Simulation summary

At the r²SCAN shifted to the HSE06 gap level, Er1 Na1 O2 in R-3m (remark: 4f levels left out) shows an absorption threshold for vertical transitions at α = 1 μm⁻¹ of 5.90 eV, a calculated E_onset − E_g of 0.02 eV, an absorption threshold for vertical transitions at α = 10 μm⁻¹ of 6.53 eV, a direct absorption coefficient at 589 nm of 0.00 per μm and an ideal solar cell efficiency for a 0.5 μm thick absorber with direct absorption only of 0.0 %.

According to r²SCAN shifted to the HSE06 gap, Ba1 Ce3 K2 O8 in R3m has an absorption threshold for vertical transitions at α = 1 μm⁻¹ of 4.30 eV, a calculated E_onset − E_g of 0.15 eV, an absorption threshold for vertical transitions at α = 10 μm⁻¹ of 4.52 eV, a direct absorption coefficient at 589 nm of 0.00 per μm and an ideal solar cell efficiency for a 0.5 μm thick absorber with direct absorption only of 0.0 %.

At the r²SCAN+rVV10 shifted to the HSE06 gap level, C14H16Cl2PtS2 in P-1 shows an absorption threshold for vertical transitions at α = 1 μm⁻¹ of 4.56 eV, a calculated E_onset − E_g of 0.64 eV, an absorption threshold for vertical transitions at α = 10 μm⁻¹ of 4.77 eV, a direct absorption coefficient at 589 nm of 0.00 per μm and an ideal solar cell efficiency for a 0.5 μm thick absorber with direct absorption only of 0.0 %.

According to r²SCAN+U shifted to the HSE06 gap, 2H-strontium nickelate has an absorption threshold for vertical transitions at α = 1 μm⁻¹ of 3.44 eV, a calculated E_onset − E_g of 0.41 eV, an absorption threshold for vertical transitions at α = 10 μm⁻¹ of 3.66 eV, a direct absorption coefficient at 589 nm of 0.00 per μm and an ideal solar cell efficiency for a 0.5 μm thick absorber with direct absorption only of 1.4 %.

At the r²SCAN+U shifted to the HSE06 gap level, Ba1 Cd1 Co1 F6 in P-31c shows an absorption threshold for vertical transitions at α = 1 μm⁻¹ of 5.84 eV, a calculated E_onset − E_g of 1.53 eV, an absorption threshold for vertical transitions at α = 10 μm⁻¹ of 7.66 eV, a direct absorption coefficient at 589 nm of 0.00 per μm and an ideal solar cell efficiency for a 0.5 μm thick absorber with direct absorption only of 0.0 %.

According to r²SCAN shifted to the HSE06 gap, C1 O5 Pr2 in Cmcm (remark: 4f levels left out) has an absorption threshold for vertical transitions at α = 1 μm⁻¹ of 5.88 eV, a calculated E_onset − E_g of 0.42 eV, an absorption threshold for vertical transitions at α = 10 μm⁻¹ of 6.64 eV, a direct absorption coefficient at 589 nm of 0.00 per μm and an ideal solar cell efficiency for a 0.5 μm thick absorber with direct absorption only of 0.0 %.

According to r²SCAN+U shifted to the HSE06 gap, Ca1 Fe1 Nb1 O7 Zr1 in Cc has an absorption threshold for vertical transitions at α = 1 μm⁻¹ of 3.85 eV, a calculated E_onset − E_g of 0.11 eV, an absorption threshold for vertical transitions at α = 10 μm⁻¹ of 4.55 eV, a direct absorption coefficient at 589 nm of 0.00 per μm and an ideal solar cell efficiency for a 0.5 μm thick absorber with direct absorption only of 0.3 %.

According to r²SCAN+rVV10 shifted to the HSE06 gap, Cl8 Fr1 K1 Tl2 in I-4 has an absorption threshold for vertical transitions at α = 1 μm⁻¹ of 3.77 eV, a calculated E_onset − E_g of 0.01 eV, an absorption threshold for vertical transitions at α = 10 μm⁻¹ of 4.11 eV, a direct absorption coefficient at 589 nm of 0.00 per μm and an ideal solar cell efficiency for a 0.5 μm thick absorber with direct absorption only of 0.3 %.

At the r²SCAN+rVV10 shifted to the HSE06 gap level, Ca2 Cl6 Na1 Tl1 in R3 shows an absorption threshold for vertical transitions at α = 1 μm⁻¹ of 5.33 eV, a calculated E_onset − E_g of 0.02 eV, an absorption threshold for vertical transitions at α = 10 μm⁻¹ of 5.83 eV, a direct absorption coefficient at 589 nm of 0.00 per μm and an ideal solar cell efficiency for a 0.5 μm thick absorber with direct absorption only of 0.0 %.

According to r²SCAN shifted to the HSE06 gap, Li6 Mg1 O4 in P42/nmc has an absorption threshold for vertical transitions at α = 1 μm⁻¹ of 6.32 eV, a calculated E_onset − E_g of 0.01 eV, an absorption threshold for vertical transitions at α = 10 μm⁻¹ of 6.62 eV, a direct absorption coefficient at 589 nm of 0.00 per μm and an ideal solar cell efficiency for a 0.5 μm thick absorber with direct absorption only of 0.0 %.

At the r²SCAN+rVV10 shifted to the HSE06 gap level, Br4 Cd1 Cs1 Li1 in P21/m shows an absorption threshold for vertical transitions at α = 1 μm⁻¹ of 4.26 eV, a calculated E_onset − E_g of 0.07 eV, an absorption threshold for vertical transitions at α = 10 μm⁻¹ of 5.02 eV, a direct absorption coefficient at 589 nm of 0.00 per μm and an ideal solar cell efficiency for a 0.5 μm thick absorber with direct absorption only of 0.0 %.

According to r²SCAN+rVV10 shifted to the HSE06 gap, C3H8ON2 in Fdd2 has an absorption threshold for vertical transitions at α = 1 μm⁻¹ of 6.60 eV, a calculated E_onset − E_g of 0.72 eV, an absorption threshold for vertical transitions at α = 10 μm⁻¹ of 6.80 eV, a direct absorption coefficient at 589 nm of 0.00 per μm and an ideal solar cell efficiency for a 0.5 μm thick absorber with direct absorption only of 0.0 %.